bilayer of GaSe-type Ga2SSe (Se-Ga-Ga-S from the bottom) on GaSe in AbbA CbbC stacking, sites labeled bottom to top, uppercase for anions and lowercase for cations, strained to the same lattice parameter by HSE06-D3(BJ) on r2SCAN+rVV10 geometries (remark: not checked against measurements) → potential step ΔV (upper minus lower vacuum) -214.6 mV
α-cristobalite SiO2(101) with 4.9 single silanols per nm², band of the O-H stretch of hydrogen-bonded OH bonded to Hf and Si (one mode per cell) at the reacting site after the step O-HfI3* + H → O-HfI2* + HI (earlier: HfI4 binds at O-H and loses I as HI), 1.6 nm² cell by PBEsol (remark: not checked against measurements; the product may have lower forms) → IR intensity per cell with the field normal to the surface 8.4 km/mol
fluorinated monoclinic HfO₂(1̄11) surface with 18.3 F atoms per nm², one impact of a neutral 50 eV Xe atom, impinging along the normal, aimed 0.1 Å from the highest Hf, with the line 0.54 Å from an F atom 1.8 Å over the top and 0.10 Å from an Hf atom in the top level, surface at 0 K by r2SCAN molecular dynamics (remark: one trajectory, not a mean) → highest recoil energy among the slab's fluorine atoms 14.80 eV
Pd (space group Fm3̄m), I bound to a monovacancy, iodine uptake from HI with H₂ evolution, at a site bordered by 12 Pd, counting the cost of creating the vacancy by PBEsol on rescaled r2SCAN geometries (remark: not checked against measurements; run without spin, though r2SCAN would give the crystal moments) → E_sol (no ZPE) 0.26 eV, ZPE-corrected solution energy (ZPE from r2SCAN) 0.27 eV